Simulation summary

transition-state theory on r2SCAN+rVV10 (no better than guessing on published processes) gives the initial uptake of (cyclopentadienyl)trimethoxohafnium with no inhibitor on amorphous Si3N4 with 4.3 NH2 and 4.3 NH per nm² versus amorphous SiO2 with 4.1 OH per nm² (precursor at 10 Pa) (remark: this method missed its lab check on sticking probabilities; first steps on ideal surfaces, not a film's selectivity; one patch of a glass that a learned potential made; the slab has a lower form; this approach missed its lab check on selectivity) a log10 of the Si3N4/SiO2 uptake rate ratio at 150 °C of -3.4, a log10 of the Si3N4/SiO2 uptake rate ratio at 250 °C of -3.9 and a log10 of the Si3N4/SiO2 uptake rate ratio at 350 °C of -4.0.